transition-state theory on rev-vdW-DF2//r2SCAN+rVV10 gives the reaction O-H* + CCTBA → O-Co2(CO)6(C6H10·H)* (CCTBA = dicobalt hexacarbonyl tert-butylacetylene) on methylated amorphous SiO2 (a model of SiOCH), with 2.8 Si-CH3 and 1.4 OH per nm² (1.45 nm² cell, gas at 10 Pa) (remark: this method missed its lab check on sticking probabilities; a lower path may exist; one patch of a glass that a learned potential made; the slab may have a lower form; with estimated vibrations) a base-10 logarithm of the unimolecular rate constant from the adsorbed state in s⁻¹ at 250 °C of -7.2. transition-state theory on rev-vdW-DF2//r2SCAN+rVV10 gives the reaction Ru(acac)3 → Ru(acac)2* + acac* (Ru(acac)3 = tris(acetylacetonato)ruthenium) at a full inhibitor layer of bis(dimethylamino)dimethylsilane (bound by SiMe2(NMe2)2 → SiC6H17N2* + ½ H2; 1.9 per nm²), less one molecule per cell, on Ru (0001), bare (1.57 nm² supercell, gas pressure 10 Pa) (remark: not checked against measurements; from a constrained structure, not a true saddle; the top may be a constrained point on the way into the layer; with estimated vibrations) a base-10 logarithm of the unimolecular rate constant from the adsorbed state in s⁻¹ at 250 °C of -5.5. transition-state theory on HSE06-D3(BJ)//r2SCAN+rVV10 predicts that the reaction [C4H9S]* + Ru(EtCp)2 → EtCp* + [C4H9S]Ru(EtCp) (Ru(EtCp)2 = bis(ethylcyclopentadienyl)ruthenium) at a full inhibitor layer of butanethiol (bound by BuSH + NH2* → C4H9S* + NH3; 3.4 per nm²) on Si(100)-(2×1), with one NH2 and one H on each dimer, and every NH2 on the same side of the row (1.18 nm² cell, gas at 10 Pa) (remark: not checked against measurements; from a constrained structure, not a true saddle; with estimated vibrations) has a base-10 logarithm of the unimolecular rate constant from the adsorbed state in s⁻¹ at 250 °C of -39.6. transition-state theory on optB88-vdW//r2SCAN+rVV10 predicts that the reaction Hf(MeCp)2Me2 → Hf(MeCp)Me2* + MeCp* (Hf(MeCp)2Me2 = dimethylbis(methylcyclopentadienyl)hafnium) at a full inhibitor layer of butanethiol (bound by BuSH → C4H9S* + ½ H2; 6.1 per nm²) on W (110), bare (1.48 nm² supercell, gas pressure 10 Pa) (remark: not checked against measurements; a structure isn't fully relaxed; a surface atom is drawn up, over an unknown barrier; from a constrained structure, not a true saddle; its electronic state is in doubt; the inhibitors move aside, over an unknown barrier; the top may be a constrained point on the way into the layer; with estimated vibrations) has a base-10 logarithm of the unimolecular rate constant from the adsorbed state in s⁻¹ at 250 °C of -78.4. transition-state theory on optB88-vdW//r2SCAN+rVV10 predicts that the reaction CoCp(CO)2 → Co(CO)2* + C5H5* (CoCp(CO)2 = dicarbonyl(cyclopentadienyl)cobalt) at a full inhibitor layer of (dimethylamino)trimethylsilane (bound by SiMe3(NMe2) → SiC5H14N* + ½ H2; 2.0 per nm²), less one molecule per cell, on bare Co(0001) (1.47 nm² cell, gas at 10 Pa) (remark: not checked against measurements; from a constrained structure, not a true saddle; other bonds change too; with estimated vibrations) has a base-10 logarithm of the unimolecular rate constant from the adsorbed state in s⁻¹ at 250 °C of 1.4. transition-state theory on rev-vdW-DF2//r2SCAN+rVV10 predicts that the reaction Hf(NMe2)4 → C8H23HfN4* + H* (by C-H scission; Hf(NMe2)4 = tetrakis(dimethylamido)hafnium) at a full inhibitor layer of butanethiol (bound by BuSH → C4H9S* + H*; 2.5 per nm²), less one molecule per cell, on clean TiC(100) (1.21 nm² supercell, gas pressure 10 Pa) (remark: not checked against measurements; crowded by its periodic images; with estimated vibrations) has a base-10 logarithm of the unimolecular rate constant from the adsorbed state in s⁻¹ at 250 °C of -6.0. transition-state theory on optB88-vdW//r2SCAN+rVV10 gives the reaction HfCl4 → HfCl3* + Cl* at a full inhibitor layer of butanethiol (bound by BuSH → C4H9S* + H*; 3.6 per nm²) on bare CoSi2(111), ending in a Si-Co-Si trilayer (1.10 nm² cell, gas at 10 Pa) (remark: not checked against measurements; an unconfirmed saddle; with estimated vibrations) a base-10 logarithm of the unimolecular rate constant from the adsorbed state in s⁻¹ at 250 °C of 7.5. transition-state theory on optB88-vdW//r2SCAN+rVV10 gives the reaction HfCp(OMe)3 → Hf(C5H5)(OMe)2* + OMe* (HfCp(OMe)3 = (cyclopentadienyl)trimethoxohafnium) on bare C54-TiSi2(001) (1.57 nm² cell, gas at 10 Pa) (remark: r2SCAN+rVV10 missed its lab check on sticking probabilities; other bonds change too; the slab has a lower form) a base-10 logarithm of the unimolecular rate constant from the adsorbed state in s⁻¹ at 250 °C of 8.1. transition-state theory on optB88-vdW//r2SCAN+rVV10 predicts that the reaction Hf(NMe2)4 → HfC8H24N4(H)* (in which the surface's O-H bond parts, with what it took from the surface in brackets; Hf(NMe2)4 = tetrakis(dimethylamido)hafnium) at a full inhibitor layer of butyl(dimethylamino)dimethylsilane (bound by SiMe2(nBu)(NMe2) + H* → SiC6H15* + C2H7N; 2.5 per nm²), less one molecule per cell, on amorphous HfO2 with 6.7 OH per 100 Å² of surface (1.19 nm² supercell, gas pressure 10 Pa) (remark: not checked against measurements; one patch of a glass that a learned potential made; with estimated vibrations) has a base-10 logarithm of the unimolecular rate constant from the adsorbed state in s⁻¹ at 250 °C of 12.3. transition-state theory on optB88-vdW//r2SCAN+rVV10 predicts that the reaction [C4H9S]* + Hf(MeCp)2Me2 → Me* + [C4H9S]Hf(MeCp)2Me (Hf(MeCp)2Me2 = dimethylbis(methylcyclopentadienyl)hafnium) at a full inhibitor layer of butanethiol (bound by BuSH → C4H9S* + ½ H2; 6.1 per nm²), less one molecule per cell, on Cu (111), bare (1.48 nm² supercell, gas pressure 10 Pa) (remark: not checked against measurements; an inhibitor lifts off the surface, over an unknown barrier; from a constrained structure, not a true saddle; with estimated vibrations) has a base-10 logarithm of the unimolecular rate constant from the adsorbed state in s⁻¹ at 250 °C of -25.1. transition-state theory on HSE06-D3(BJ)//r2SCAN+rVV10 predicts that the reaction Ru(tmm)(CO)3 → Ru(tmm)(CO)2* + CO (Ru(tmm)(CO)3 = tricarbonyl(trimethylenemethane)ruthenium) at a full inhibitor layer of octylphosphonic acid (bound by OctPO3H2 + NH2* → PC8H18O3* + NH3; 4.3 per nm²), less one molecule per cell, on amorphous Si3N4 with 4.3 NH2 and 4.3 NH per nm² (1.16 nm² cell, gas at 10 Pa) (remark: not checked against measurements; a lower path may exist; a structure isn't fully relaxed; energies may be too low, as the slab itself rearranged; from a constrained structure, not a true saddle; its edge-sharing tetrahedra may be unusually reactive; one patch of a glass that a learned potential made; the reference layer relaxed to a lower form; the slab has a lower form; with estimated vibrations) has a base-10 logarithm of the unimolecular rate constant from the adsorbed state in s⁻¹ at 250 °C of -53.2. transition-state theory on rev-vdW-DF2//r2SCAN+rVV10 predicts that the reaction [C4H9S]* + GaMe3 → Me* + [C4H9S]GaMe2 (GaMe3 = trimethylgallium) at a full inhibitor layer of butanethiol (bound by BuSH → C4H9S* + ½ H2; 5.6 per nm²) on clean TiN(100) (1.78 nm² supercell, gas pressure 10 Pa) (remark: not checked against measurements; from a constrained structure, not a true saddle; its electronic state is in doubt; the products lie above the transition state; the reference layer relaxed to a lower form; the top may be a constrained point on the way into the layer; with estimated vibrations) has a base-10 logarithm of the unimolecular rate constant from the adsorbed state in s⁻¹ at 250 °C of -9.4. transition-state theory on HSE06-D3(BJ)//r2SCAN+rVV10 gives the reaction MoCl5 → MoCl4* + Cl* at a full inhibitor layer of FC6H4NH2 (bound by FC6H4NH2 + OH* → C6H5NF* + H2O; 3.6 per nm²) on amorphous Al2O3 with 7.2 OH per 100 Å² of surface (1.11 nm² supercell, gas pressure 10 Pa) (remark: not checked against measurements; an unconfirmed saddle; one patch of a glass that a learned potential made; the adsorbed precursor is ionized, so this holds only at about one per cell; the slab has a lower form; with estimated vibrations) a base-10 logarithm of the unimolecular rate constant from the adsorbed state in s⁻¹ at 400 °C of 0.8. transition-state theory on rev-vdW-DF2//r2SCAN+rVV10 gives the reaction MoO2(acac)* + H2 → MoHO(OH)(acac)* on amorphous MoO3 with 4.1 OH per nm² (a model of molybdenum's native oxide), carrying the product of O-H* + MoO2(acac)2 → O-MoO2(acac)* + Hacac (1.46 nm² supercell, gas pressure 10 Pa) (remark: not checked against measurements; a structure isn't fully relaxed; one patch of a glass that a learned potential made; the precursor's own reaction is doubtful; with estimated vibrations) a base-10 logarithm of the unimolecular rate constant from the adsorbed state in s⁻¹ at 250 °C of -5.2. transition-state theory on HSE06-D3(BJ)//r2SCAN+rVV10 predicts that the reaction Si-H* + SiH3Cl → Si-SiH3* + HCl on hydrogen-passivated Si0.5Ge0.5(100)-(2×1) surface with a single H on every dimer atom (1.22 nm² supercell, gas pressure 10 Pa) (remark: r2SCAN+rVV10 missed its lab check on sticking probabilities; one random arrangement of the alloy; with estimated vibrations) has a base-10 logarithm of the unimolecular rate constant from the adsorbed state in s⁻¹ at 250 °C of -4.3. transition-state theory on rev-vdW-DF2//r2SCAN+rVV10 gives the reaction Ru(tmm)(CO)3 → Ru(tmm)(CO)2* + CO (Ru(tmm)(CO)3 = tricarbonyl(trimethylenemethane)ruthenium) on Ge(100)-(2×1), with one H on each dimer atom (1.28 nm² cell, gas at 10 Pa) (remark: this method missed its lab check on sticking probabilities; with estimated vibrations) a base-10 logarithm of the unimolecular rate constant from the adsorbed state in s⁻¹ at 250 °C of -1.0. transition-state theory on optB88-vdW//r2SCAN+rVV10 predicts that the reaction O-[C4H12NSi]* + HfCl4 → O-HfCl3* + [C4H12NSi]Cl at a full inhibitor layer of bis(dimethylamino)dimethylsilane (bound by SiMe2(NMe2)2 + H* → SiC4H12N* + C2H7N; 1.4 per nm²), less one molecule per cell, on Cu2O(100) with a bridging OH density of 5.6 nm⁻², as a model of the native oxide on Cu (1.43 nm² supercell, gas pressure 10 Pa) (remark: not checked against measurements; with estimated vibrations) has a base-10 logarithm of the unimolecular rate constant from the adsorbed state in s⁻¹ at 250 °C of -6.8.